GaSb, thin (10-10)-oriented layer, about 8 Å thick
functional: DFT-PBE
E<sub>vac</sub> − E<sub>CBM</sub>: 4.0 eV

Bi<sub>2</sub>Sb<sub>4</sub>Te<sub>9</sub>, 2D slab
functional: HSE06@PBE
ionization energy: 5.3 eV

PdK<sub>2</sub>As<sub>2</sub> (Cmcm, #63)
functional: DFT-PBE
theoretical lowest direct band-gap energy E<sub>dir</sub>: 0.667 eV

BP, 2D slab
functional: optB86b-vdW
ionization energy: 5.2 eV

rock-salt BaTe (Fm-3m), neutral Te vacancy, 32-atom cell, Te-rich
functional: DFT (LDA)
formation energy: 3.8 eV

Al<sub>8</sub>LaK(010) surface (C2/m, #12), 8.9 Å film
functional: DFT-PBE
work function Φ: 3.7 eV

3C-SiC (F-43m), (110) surface, 6.2 Å film, hydrogen-capped
functional: DFT (LDA)
remark: doubtful: it includes the strain energy of another functional's geometry
surface formation energy with respect to the bulk and H<sub>2</sub> molecules: -0.229 J/m^2

Pt<sub>3</sub>Sr<sub>2</sub>BaSb<sub>3</sub> (R32, #155)
functional: LDA+SOC
theoretical electronic band gap: 0.0 eV

TaMoS4 (Pm), sheet, 1 layer
functional: DFT (LDA)
electronic density of states near the Fermi level (within about 0.2 eV): 0.484 states/eV per atom

BN (P-6m2), S substituting for N (site 1 of 2), 1 in 18
functional: SevenNet-l3i5 (machine-learned potential)
remark: doubtful: it includes the strain energy of another functional's geometry
substitutional energy: 4.4 eV

AuKS(100) surface (Cmcm, #63), 6.3 Å film
functional: HSE06@PBE
E<sub>vac</sub> − E<sub>CBM</sub>: 2.2 eV

ZnMgPI(11-20) surface (P3m1, #156), 4.3 Å film
functional: DFT-HSE06
E<sub>vac</sub> − E<sub>CBM</sub>: 3.0 eV